Simulation summary

RuAl(110) (clean surface), Cl atom (bonded to Al and 2 Ru of the surface) of reacted WOCl4 (split into Cl3OW (on Al and Ru) and Cl (on Al and Ru)), coverage = 1.00/nm2 | r²SCAN+rVV10 (remark: other products may be lower) | Cl–Al bond length to the surface: 2.46 Å | shortest Cl–Ru bond length to the surface: 2.47 Å | max. Cl-Ru bond length (adsorbate-substrate): 2.49 Å | z − z(top heavy atom of the adsorbate-free surface): 1.9 Å